1. cubic NaLi2P (Fm-3m): GGA-PBEsol C44 33.14 GPa, Poisson's ratio (Voigt–Reuss–Hill average) 0.205, longitudinal sound speed in the polycrystalline material 6.493 km s⁻¹, polycrystalline shear wave velocity 3.956 km s⁻¹, θ_D from elastic constants 528.3 K
2. rhombohedral Cd2Zn3Se2Te3 (R3m): PET-MAD-S 1.6 (machine-learned potential) C44 17.34 GPa, Poisson's ratio (Voigt–Reuss–Hill average) 0.309, longitudinal sound speed in the polycrystalline material 3.613 km s⁻¹, polycrystalline shear wave velocity 1.900 km s⁻¹, θ_D from elastic constants 206.7 K
3. YZr3Al8 (R3m): MACE-MPA-0 (machine-learned potential) C44 77.33 GPa, Poisson's ratio (Voigt–Reuss–Hill average) 0.236, longitudinal sound speed in the polycrystalline material 7.155 km s⁻¹, polycrystalline shear wave velocity 4.206 km s⁻¹, θ_D from elastic constants 527.2 K
4. Pd2RhAl (P4/mmm): PET-OMat-S (machine-learned potential) C44 86.18 GPa, Poisson's ratio (Voigt–Reuss–Hill average) 0.344, longitudinal sound speed in the polycrystalline material 5.164 km s⁻¹, polycrystalline shear wave velocity 2.520 km s⁻¹, θ_D from elastic constants 345.3 K
5. tetragonal Cu2GeSiAs4 (I-42m): PET-MAD-S 1.6 (machine-learned potential) C44 52.95 GPa, Poisson's ratio (Voigt–Reuss–Hill average) 0.309, longitudinal sound speed in the polycrystalline material 4.778 km s⁻¹, polycrystalline shear wave velocity 2.510 km s⁻¹, θ_D from elastic constants 304.2 K
6. Mg2HfZn3 (P4/mmm): PET-OMAD-S (machine-learned potential) C44 65.35 GPa, Poisson's ratio (Voigt–Reuss–Hill average) 0.262, longitudinal sound speed in the polycrystalline material 4.223 km s⁻¹, polycrystalline shear wave velocity 2.398 km s⁻¹, θ_D from elastic constants 308.4 K
7. rhombohedral BeCd4SSe4 (R3m): PET-OMat-S (machine-learned potential) C44 16.13 GPa, Poisson's ratio (Voigt–Reuss–Hill average) 0.348, longitudinal sound speed in the polycrystalline material 3.747 km s⁻¹, polycrystalline shear wave velocity 1.808 km s⁻¹, θ_D from elastic constants 202.8 K
8. tetragonal CrCo4 (I4/m): PET-OMat-S (machine-learned potential) C44 162.0 GPa, Poisson's ratio (Voigt–Reuss–Hill average) 0.159, longitudinal sound speed in the polycrystalline material 5.655 km s⁻¹, polycrystalline shear wave velocity 3.602 km s⁻¹, θ_D from elastic constants 532.2 K